* bare Co(0001), surface Co atom (bonded to 9 Co, and to Al of the adsorbate; 0.2 Å below the adsorbate-free surface's top heavy atom) beside intact adsorbed AlCl3, coverage 1.19 per nm²: r2SCAN on r2SCAN+rVV10 geometries (remark: at best metastable, as a reacted form is lower) ground-state QTAIM charge of Co -0.68 e, QTAIM charge of Co in the presence of the core hole, including the hole's charge -0.70 e, spin magnetic moment localised on the cobalt site in the ground state (GS) 1.51 μB, spin magnetic moment localised on the cobalt site with the core-level vacancy present 0.34 μB